Q: What does r2SCAN, of the electrons alone, at long wavelengths give for kaolinite (Al2Si2O5(OH)4)?
A: The refractive index (RI) is 1.571 and the birefringence δ is 0.015.
Experimentally, it has a refractive index of 1.565 (kaolinite, at 589 nm, single listed index) and a size of the birefringence of 0.005 (kaolinite, at 589 nm).

Task: estimate the r2SCAN, of the electrons alone, at long wavelengths result for C4HN5 (space group #14).
Answer: refractive index (RI) 1.649 and birefringence δ 0.308